Calculated properties

clean tungsten (110) surface, reaction MoO2Cl2 → MoO2Cl* + Cl* at a full inhibitor layer of acetic acid (bound by AcOH → C2H3O2* + ½ H2; 7.4 per nm²), less one molecule per cell,, 1.48 nm² supercell, gas pressure 10 Pa / transition-state theory on optB88-vdW//r2SCAN+rVV10 (remark: not checked against measurements; a product has no bond to the surface, and might desorb; an unconfirmed saddle; the inhibitors move aside, over an unknown barrier; the product can fall back, so it assumes a further step that takes 1 s; with estimated vibrations) / log10 of the net rate per site in s⁻¹ at 250 °C, ignoring competing reactions -17.9 / log10 of the net rate per site in s⁻¹ at 400 °C, ignoring competing reactions -17.1 / log10 of the net rate per site in s⁻¹ at 550 °C, ignoring competing reactions -16.5
clean ruthenium (0001) surface, reaction [C6H13S]* + HfCl4 → Cl* + [C6H13S]HfCl3 at a full inhibitor layer of hexanethiol (bound by HexSH → C6H13S* + ½ H2; 5.7 per nm²), 1.57 nm² supercell, gas pressure 10 Pa / transition-state theory on optB88-vdW//r2SCAN+rVV10 (remark: not checked against measurements; from a constrained structure, not a true saddle; the separated products may be too high; the top may be a constrained point on the way into the layer; with estimated vibrations) / log10 of the net rate per site in s⁻¹ at 150 °C, ignoring competing reactions -31.7 / log10 of the net rate per site in s⁻¹ at 250 °C, ignoring competing reactions -25.8 / log10 of the net rate per site in s⁻¹ at 350 °C, ignoring competing reactions -21.7
amorphous SiO2 with 4.1 OH/nm², reaction [C2H3O2]* + HfCpCl3 → Cl* + [C2H3O2]Hf(C5H5)Cl2 (HfCpCl3 = trichloro(cyclopentadienyl)hafnium) at a full inhibitor layer of acetic acid (bound by AcOH + OH* → C2H3O2* + H2O; 3.4 per nm²), 1.45 nm² supercell, gas pressure 10 Pa / transition-state theory on ωB97M-V//r2SCAN+rVV10 (remark: not checked against measurements; an unconfirmed saddle; one patch of a glass that a learned potential made; the slab has a lower form; with estimated vibrations) / log10 of the net rate per site in s⁻¹ at 150 °C, ignoring competing reactions -3.1 / log10 of the net rate per site in s⁻¹ at 250 °C, ignoring competing reactions -3.0 / log10 of the net rate per site in s⁻¹ at 350 °C, ignoring competing reactions -2.9
amorphous Si3N4 with 4.3 NH2 and 4.3 NH per nm², reaction [C2H4S2]H* + MoO2Cl2 → [C2H4S2]MoO2Cl* + HCl at a full inhibitor layer of 1,2-ethanedithiol (bound by ethanedithiol + NH2* → C2H5S2* + NH3; 3.4 per nm²), 1.16 nm² cell, gas at 10 Pa / transition-state theory on ωB97M-V//r2SCAN+rVV10 (remark: not checked against measurements; its edge-sharing tetrahedra may be unusually reactive; one patch of a glass that a learned potential made; the reference layer relaxed to a lower form; the slab has a lower form; with estimated vibrations) / log10 of the net rate per site in s⁻¹ at 250 °C, ignoring competing reactions -4.3 / log10 of the net rate per site in s⁻¹ at 400 °C, ignoring competing reactions -3.5 / log10 of the net rate per site in s⁻¹ at 550 °C, ignoring competing reactions -3.0
clean TiN(100), reaction SiMe3Cl → SiC3H9* + Cl* (SiMe3Cl = chlorotrimethylsilane), 1.16 nm² supercell, gas pressure 10 Pa / transition-state theory on r2SCAN+rVV10 (remark: this method missed its lab check on sticking probabilities; its electronic state is in doubt; with estimated vibrations) / log10 of the net rate per site in s⁻¹ at 150 °C, ignoring competing reactions -5.0 / log10 of the net rate per site in s⁻¹ at 250 °C, ignoring competing reactions -4.1 / log10 of the net rate per site in s⁻¹ at 350 °C, ignoring competing reactions -3.5 / log10 of the net rate per site in s⁻¹ at 450 °C, ignoring competing reactions -3.2
amorphous HfO2 with 6.7 OH/nm², reaction [C2H3O2]* + Hf(MeCp)2Me2 → Me* + [C2H3O2]Hf(MeCp)2Me* (Hf(MeCp)2Me2 = dimethylbis(methylcyclopentadienyl)hafnium) at a full inhibitor layer of acetic acid (bound by AcOH + OH* → C2H3O2* + H2O; 6.7 per nm²), less one molecule per cell,, 1.19 nm² supercell, gas pressure 10 Pa / transition-state theory on ωB97M-V//r2SCAN+rVV10 (remark: not checked against measurements; one patch of a glass that a learned potential made; the product can fall back, so it assumes a further step that takes 1 s; with estimated vibrations) / log10 of the net rate per site in s⁻¹ at 150 °C, ignoring competing reactions -19.2 / log10 of the net rate per site in s⁻¹ at 250 °C, ignoring competing reactions -18.5 / log10 of the net rate per site in s⁻¹ at 350 °C, ignoring competing reactions -17.9
amorphous Al2O3 with 7.2 OH/nm², reaction O-H* + IiPr → O* and (IiPr·H)* (IiPr = 1,3-diisopropylimidazol-2-ylidene), 2.22 nm² supercell, gas pressure 10 Pa / transition-state theory on rev-vdW-DF2//r2SCAN+rVV10 (remark: this method missed its lab check on sticking probabilities; no saddle was found; one patch of a glass that a learned potential made; the path is probably at a poor site; the product can fall back, so it assumes a further step that takes 1 s; the slab has a lower form) / log10 of the net rate per site in s⁻¹ at 150 °C, ignoring competing reactions -2.1 / log10 of the net rate per site in s⁻¹ at 250 °C, ignoring competing reactions -1.6 / log10 of the net rate per site in s⁻¹ at 350 °C, ignoring competing reactions -1.5 / log10 of the net rate per site in s⁻¹ at 450 °C, ignoring competing reactions -3.0
clean molybdenum (110) surface, reaction Mo(NtBu)2(NMe2)2 → Mo(NtBu)(NMe2)2* + NtBu* (Mo(NtBu)2(NMe2)2 = bis(tert-butylimido)bis(dimethylamido)molybdenum) at a full inhibitor layer of (dimethylamino)trimethylsilane (bound by SiMe3(NMe2) → SiC5H14N* + ½ H2; 2.0 per nm²), less one molecule per cell,, 1.54 nm² supercell, gas pressure 10 Pa / transition-state theory on r2SCAN+rVV10 (remark: not checked against measurements; the inhibitors move aside, over an unknown barrier; the product can fall back, so it assumes a further step that takes 1 s; with estimated vibrations) / log10 of the net rate per site in s⁻¹ at 150 °C, ignoring competing reactions 1.5 / log10 of the net rate per site in s⁻¹ at 250 °C, ignoring competing reactions 1.2 / log10 of the net rate per site in s⁻¹ at 350 °C, ignoring competing reactions 1.0